Task: estimate the BEEF-vdW result for VCrPt6 (space group No. 123) (+1.5% biaxial strain in the (001) plane, other dimensions held).
Answer: magnetic moment 0.50 μB per atom

Task: estimate the PBEsol+SOC result for TaTiCo10 (space group No. 47).
Answer: magnetic moment 0.88 μB per atom

Task: estimate the LDA result for Ta2TiWCo8 (space group No. 115) (at 2 GPa).
Answer: magnetic moment 0.14 μB per atom

Q: What does r2SCAN-L give for Ag2CoSiTe4 (space group No. 121)?
A: The magnetic moment is 0.37 μB per atom.

Task: estimate the HSE06 result for Pt5Ni2 (space group No. 139) (+1% uniaxial strain along [110]) (remark: doubtful: the cells may be in different spin or electronic states, so their differences needn't come from the stated change).
Answer: magnetic moment 0.57 μB per atom

Task: estimate the r2SCAN result for CsCr5Se8 (space group No. 12) (at 1.5 GPa).
Answer: magnetic moment 1.07 μB per atom

Q: What does HSE06 give for Fe3N8 (space group No. 166) (spins parallel)?
A: The magnetic moment is 0.24 μB per atom.

Task: estimate the LDA result for FeCo2PtN (space group No. 123) (at 3 GPa).
Answer: magnetic moment 1.14 μB per atom